Calculations on Ga2S3 (Imm2) with r2SCAN yield a calculated energy gap of 1.95 eV. As measured, Ga2S3 (α, monoclinic, Cc) has an optical gap of 3.44 eV.
Calculations on DyZnGa (P6₃mc) with r2SCAN yield a bulk modulus B of 83 GPa.
With r2SCAN, we obtain for hexagonal Y₂O₂S (P3̄m1) (temperature: 300, grain: 20) a lattice thermal conductivity along the most conductive direction at 300 K (BTE, r2SCAN) of 17.51 W/m-K, an isotopically pure average lattice thermal conductivity at 300 K (r2SCAN, BTE) of 15.91 W/m-K, a r2SCAN BTE 4ph share of heat-carrying phonon scattering at T = 300 K of 3.5 %, a cutoff MFP giving half of the total lattice thermal conductivity at 300 K by the BTE with the r2SCAN meta-GGA of 57.4 nm, a r2SCAN-BTE κl ∥ a at 300 K of 17.51 W/m-K and a lattice thermal cond. κ_latt ∥ b (T = 300 K, r2SCAN, Boltzmann eq.) of 17.51 W/m-K.
Calculations on MgAu₂O₄ (I4₁/a) with HSE06 yield a calculated energy gap of 2.95 eV.